Calculated properties

DFT (r2SCAN) predicts that tetragonal Sr2ZrO3F2 (P4/nmm) has a calculated minimum direct band gap of 4.719 eV.